Task: estimate the r²SCAN result for PdCuAu₃ (Cm).
Answer: density 15.92 g/cm³, energy above competing phases 17 meV/atom, cohesive energy 3.71 eV/atom and states at Fermi level 0.30 per eV per atom

Task: estimate the r²SCAN result for ThNiAuGaAl (P4/nmm).
Answer: density 10.55 g/cm³, energy above competing phases 72 meV/atom, cohesive energy 4.76 eV/atom and states at Fermi level 0.60 per eV per atom

Task: estimate the r²SCAN result for V₆Rh₂₈Cd₇Zn₁₈Si (Cm).
Answer: density 10.08 g/cm³, energy above competing phases 24 meV/atom, cohesive energy 4.12 eV/atom and states at Fermi level 0.31 per eV per atom

Q: What does r²SCAN give for CaNiN (calcium nickel nitride) (P4₂/mmc)?
A: The density is 4.28 g/cm³ and the cohesive energy is 4.60 eV/atom.

Task: estimate the r²SCAN result for Mn₃FeTa₂N₆ (P2₁).
Answer: density 7.24 g/cm³, energy above competing phases 69 meV/atom and cohesive energy 5.69 eV/atom

Q: What does r²SCAN+rVV10 give for LiIn₂Ga₂As₃Se₂ (I4̄m2)?
A: The density is 5.07 g/cm³, the energy above competing phases is 16 meV/atom and the cohesive energy is 3.40 eV/atom.

Task: estimate the r²SCAN result for Sc₂HfAl₂C₄ (R3̄m).
Answer: density 5.65 g/cm³, energy above competing phases 3 meV/atom, cohesive energy 6.49 eV/atom and states at Fermi level 0.12 per eV per atom

Q: What does r²SCAN give for CsCuZrSe3 (Cmcm)?
A: The density is 5.36 g/cm³, the energy above competing phases is -76 meV/atom and the cohesive energy is 4.32 eV/atom.

Q: What does r²SCAN+rVV10 give for Mg₂RuBr₆ (R3̄)?
A: The density is 4.60 g/cm³, the energy above competing phases is 42 meV/atom and the cohesive energy is 3.34 eV/atom.

Q: What does r²SCAN+rVV10 give for La3Bi2Ni2O4 (I4/mmm)?
A: The density is 8.03 g/cm³, the energy above competing phases is 108 meV/atom, the cohesive energy is 5.81 eV/atom and the states at Fermi level is 0.25 per eV per atom.

Task: estimate the r²SCAN+U result for Ni6V2O9 (R-3).
Answer: density 6.06 g/cm³ and energy above competing phases 52 meV/atom

Q: What does r²SCAN+U give for CuMn2AlO6 (C2/m)?
A: The density is 4.15 g/cm³ and the energy above competing phases is 86 meV/atom.